{"compound": "SiO2 (ATO, 335 K, 8 bar)", "method": "PBE-D3(BJ)", "lattice energy relative to the quartz form [kJ/mol per T]": 8.5}